Computed values

With AM05, we obtain for a nanosheet of ordered GeS0.5Se0.5 a calculated band gap of 1.35 eV.

Calculations on HfGeO4 [P-42_1m, No. 113] with DFT-PBE yield a density of 7.770 g/cm³, a mean distance to the nearest neighbour of 1.953 Å, a lattice constant a of 4.668 Å, a lattice constant c of 6.181 Å and a mean distance from the Hf site to its 6 nearest neighbours of 2.081 Å.

Calculations on BeZnSeTe [P3m1, No. 156] (-3% biaxial strain in the (0001) plane) with GLLB-SC yield a mean electron effective mass of 0.52 m_e.

Calculations on WS2 [P-3m1, No. 164] (at 3 GPa) with PET-OMat-S (machine-learned potential) (remark: doubtful: it includes the strain energy of another functional's geometry) yield an enthalpy relative to the R3m structure of 271.0 meV/atom.

Calculations on Li16Nb2N8O [R-3, No. 148] with SevenNet-0 (machine-learned potential) yield a volume of 9.9 Å³/atom.

With PBE+U, we obtain for EuAlO2Br [C2/m, No. 12] a volume of 18.8 Å³/atom.

Calculations on rosiaite-type PbSb2O6 (+0.5% biaxial strain in the (11-20) plane) with DFT-PBE yield a lattice constant a of 5.383 Å, a lattice constant c of 5.495 Å, a density of 6.613 g/cm³, a mean distance to the nearest neighbour of 2.083 Å, a shortest distance from Sb to its first shell of neighbours of 2.016 Å and a longest distance from Sb to its first shell of neighbours of 2.021 Å. As measured, unstrained PbSb2O6 (hexagonal, P-31m) has a = 5.298, c = 5.375 Å (X-ray diffraction).

With DFT-r2SCAN, we obtain for CoTi3O7 [R-3] a net magnetic moment of 0.27 μB/atom.